Simulation summary

1. amorphous InGaZnO₄ (a-InGaZnO₄), Ga atom (bonded to 4 O; 3.57 Å from the defect) at an O vacancy holding two H (charge 0; as two H on metals; the missing O was bonded to 2 In, 1 Ga and 1 Zn; nearest metals Ga at 2.1 Å, In at 2.2 Å, Zn at 2.3 Å, In at 2.5 Å and Zn at 3.2 Å): HSE06 on r²SCAN geometries (remark: such values missed their lab check; a learned potential made the glass) nuclear quadrupole coupling constant C_Q of ⁷¹Ga -23.0 MHz
2. rutile SnO2 (P42/mnm), vacancy of Sn, charge -1, spin 1/2, about C1 symmetry, nucleus: O with 1 O at 1.31 Å and 1 Sn at 2.39 Å, part of the defect and with the most spin: PBEsol on HSE06 geometries (remark: the state is in doubt) ¹⁷O A_iso -28.3 MHz, b(¹⁷O) in A∥ = a + 2b -88.8 MHz, ¹⁷O quadrupole coupling constant 14.5 MHz, local spin population from Voronoi analysis 0.528 electrons
3. Mo(PF₃)₆ adspecies on the Si termination of tetragonal MoSi₂(112): detailed balance with unit sticking on r²SCAN+rVV10//rev-vdW-DF2 (remark: the same calculation in rev-vdW-DF2 missed its lab check on binding energies) base-10 logarithm of the desorption rate constant in s⁻¹ at 200 °C 12.2, base-10 logarithm of the desorption rate constant in s⁻¹ at 300 °C 13.1, base-10 logarithm of the desorption rate constant in s⁻¹ at 400 °C 13.8
4. dissociation of gas-phase IrHCl⁺ into IrH⁺ and Cl: ωB97M-V//ωB97X-D3(BJ) (remark: not checked against measurements) fragmentation energy at 0 K 3.15 eV
5. the aqueous conversion of [Ga(C4H3O6)(H2O)3] (octahedral, singlet, ligand bound by 1 alcohol O and 2 carboxyl O, protonated at alcohol O) to [Ga(C4H4O6)(OH)(H2O)3] (octahedral, singlet, ligand bound by 1 alcohol O and 1 carboxyl O, protonated at alcohol O and carboxyl O), balanced by liquid water; ligand, in any protonation state: L-tartrate: r²SCAN-D4/SMD//B3LYP-D4 with no outer waters (remark: not checked against measurements) standard Gibbs free energy change at 25 °C 4.6 kJ/mol
6. bare Mo(110) surface, GaCl3 adsorbed on a full inhibitor layer of aniline (bound by aniline → C6H6N* + ½ H2; 2.6 per nm²), less one molecule per cell,, 1.54 nm² supercell, gas pressure 10 Pa: transition-state theory on optB88-vdW//r²SCAN+rVV10 (remark: not checked against measurements; with estimated vibrations) lg θeq for molecular adsorption at 250 °C, with no reactions considered 0.0
7. bare W(110) surface, reaction HfCpCl3 → Hf(C5H5)Cl2* + Cl* (HfCpCl3 = trichloro(cyclopentadienyl)hafnium) at a full inhibitor layer of aniline (bound by aniline → C6H6N* + ½ H2; 2.0 per nm²), less one molecule per cell,, cell footprint 1.48 nm²: rev-vdW-DF2//r²SCAN+rVV10 (remark: not checked against measurements) reaction energy before product desorption, relative to the separated reactants -2.46 eV
8. 3C-SiC (F-43m), Al on C's site: r2SCAN shortest Al–C bond length, q = +5 1.98 Å, off-centre displacement of the Al atom at charge +5 1.59 Å, shortest Al–C bond length, q = +4 2.02 Å, off-centre displacement of the Al atom at charge +4 1.50 Å, shortest Al–C bond length, q = +3 2.06 Å, off-centre displacement of the Al atom at charge +3 1.41 Å
9. a-Al₂O₃ on monolayer WSe₂, O atom (bonded to 2 H at 0.96 to 1.01 Å and 1 Al at 1.91 Å; 0.9 Å into the amorphous Al2O3 from the interface) in a stack: HSE06 on HSE06+D3(BJ) geometries (remark: one small model of the interface) ground-state O partial charge from intrinsic atomic orbitals -0.67 e
10. Si3N4 (P63/m), β-Si3N4-type structure, in tension along [2-1-13], other stresses relaxed: PBEsol (remark: not checked against measurements; the crystal gives way abruptly) engineering tensile strain at peak stress 17.5 %
11. the gas-phase dissociation BMe2I → BMe2 + I: ωB97M-V//ωB97X-D3(BJ) (remark: not checked against measurements) bond dissociation energy (BDE) at 0 K 3.68 eV
12. tellurium-doped 4H-SiC (P6_3mc) with [Te_Si] = 3.8×10²⁰ cm⁻³ (0.781% of that sublattice), periodic neutral impurity centers of 3m symmetry, hexagonal site with a first shell of 4 C, pristine r2SCAN lattice vectors, non-SOC calculation: r2SCAN (remark: not checked against measurements; another form is close in energy, and other methods may prefer it) M_rms·V_cell for dopant scattering of electrons (q = 1.18 Å⁻¹, states 0.00 eV from Ec) 49 eV Å³
13. amorphous Si₂N₂O substrate exposing 1.7 NH₂, 3.4 OH and 3.4 NH sites per square nanometer, reaction O-H* + MoCl5 → O-MoCl4* + HCl at a full inhibitor layer of (dimethylamino)trimethylsilane (bound by SiMe3(NMe2) + H* → SiC3H9* + C2H7N; 2.5 per nm²), cell footprint 1.18 nm²: optB88-vdW//r²SCAN+rVV10 (remark: not checked against measurements; its edge-sharing tetrahedra may be unusually reactive; one patch of a glass that a learned potential made; the slab has a lower form) TS energy relative to separated reactants 1.81 eV, surface reaction barrier starting from the adsorbed state 2.56 eV, TS energy on the inhibited surface relative to that on the uninhibited surface, each at its best site 2.75 eV, reaction energy before product desorption, relative to the separated reactants 1.27 eV, reaction energy between isolated reactants and isolated products 1.00 eV
14. amorphous SiO_x (x = 1.75) in a supercell of composition Si₄₀O₇₀, one H2 molecule, most favorable site in one cell, center to nearest glass atom 3.04 Å before insertion, shortest contact after insertion 2.78 Å for H–O: PBE0-D3(BJ) on r²SCAN+rVV10 geometries (remark: not checked against measurements; the glass is a bond-switching model) solution energy E_sol (gas-phase reference, negative = bound) -0.15 eV
15. Mg and Ti co-doped wurtzite GaN (4.17% and 4.17% of cation sites, respectively), zero stress, one Ga₄₄Mg₂Ti₂N₄₈ special quasirandom structure (SQS): HSE06 (remark: not checked against measurements) longitudinal acoustic velocity along c (open circuit) 8.06 km s⁻¹
16. wurtzite-type GaN with scandium substituted on 16.7% of the cation sites, film orientation (0001), biaxial strain -1%, one Ga₄₀Sc₈N₄₈ SQS, switching path: uniform, via layered hexagonal: HSE06 on r²SCAN+rVV10 geometries computed bandgap (at the transition state) 3.39 eV
17. α-In₂Se₃ monolayer, at +1% biaxial strain, in a form with sixfold metals and the middle anion moved towards a lower metal, on the polar form's lattice: PBEsol (remark: not checked against measurements) energy relative to the polar phase 27.17 meV per 5-atom cell
18. H on O's site in a stack of monoclinic HfO2(010) between TiN(001) electrodes with 3.7 more O per nm², 2.0 Å from the electrode's outer plane at interface 1, at a site bonded to 2 Hf + 1 Ti, 9.4×10¹³ per cm²: LAK (remark: one site in one model; only its sign was checked against measurements) change in n-type Schottky barrier height, ΔSBH_n (positive with rising EWF) -0.05 eV
19. aqueous cleavage of the Sn-O bond of Sn(CH3)(OH)2-OSn(OH)2CH3 (a cluster model of a tin-oxo resist) by acid hydrolysis with H3O⁺, hydrolysis reaction, 3 additional explicit waters, etchant concentration 1 mol/L: PBE0-D3(BJ)/SMD//B3LYP-D4 (remark: this method missed its lab check; the change with temperature is unreliable; rough, as its top isn't a saddle; the metal has fewer neighbors than in many solids, so may react far more easily than its film; the metal may hold too few waters; ωB97M-V's barriers on metals are below measured ones; forms with a further bridge, which can be much lower, were left out) base-10 logarithm of the per-bond Eyring rate in s⁻¹ at 80 °C and an etchant concentration of 1 mol L⁻¹ 10.7, base-10 logarithm of the per-bond Eyring rate in s⁻¹ at 160 °C and an etchant concentration of 1 mol L⁻¹ 11.1
20. bixbyite In2O3 (Ia-3), C on O's site next to interstitial H, charge +1, atom: C with 1 H at 1.11 Å, 1 O at 1.50 Å and 2 In at 2.09 to 2.31 Å, part of the defect: r2SCAN ground-state Bader charge of C -0.25 e
21. yttrium-doped ZrO₂ in the polar Pca2_1 phase, Y on 6.25% of cation sites with compensating V_O on 1.56% of O sites, ε = -2% (biaxial), (111) film, Zr₃₀Y₂O₆₃ SQS supercell, uniform P reversal, spacer and polar layers trading places: r²SCAN+rVV10 (remark: this method missed its lab check; real films switch at far lower fields) intrinsic coercive field for forward switching, from the steepest slope of the energy path 8.2 MV/cm, intrinsic coercive field from the maximum slope of the switching path, backward 5.4 MV/cm
22. amorphous InGaZnO_x (In/Ga/Zn molar ratio 10/1/1), O atom (bonded to 4 In; 3.67 Å from the defect) at an O vacancy holding two H (charge 0; as two H on metals; the missing O was bonded to 4 In; nearest metals In at 2.1 Å, In at 2.2 Å, In at 2.3 Å, In at 2.3 Å and In at 3.4 Å): r2SCAN (remark: not checked against measurements; a learned potential made the glass; with the core hole its sign may differ) initial-state contribution to the O 1s binding energy shift from the average over O atoms in the defect-free film -0.26 eV, initial-state O 1s core-level binding energy shift relative to the same atom in the defect-free structure -0.22 eV
23. fcc Ag, r2SCAN-relaxed structure: r²SCAN + spin-orbit coupling ⟨vF⟩ 15.1 ×10⁵ m/s
24. pristine W(110) compared with an amorphous Si₃N₄ surface carrying 4.3 NH₂ and 4.3 NH groups per nm², initial uptake of triethylaluminium after the inhibitor (dimethylamino)trimethylsilane (100 Pa; a full layer wherever it stays), precursor supplied at 10 Pa: transition-state theory on rev-vdW-DF2//r²SCAN+rVV10 (no better than guessing on published processes) (remark: this method missed its lab check on sticking probabilities; first steps on ideal surfaces, not a film's selectivity; one patch of a glass that a learned potential made; the slab has a lower form; this approach missed its lab check on selectivity; uptake on W(110) is rough) log10 of the uptake selectivity for W(110) over Si₃N₄ (ratio of rates) at 150 °C -8.8, log10 of the uptake selectivity for W(110) over Si₃N₄ (ratio of rates) at 350 °C -6.7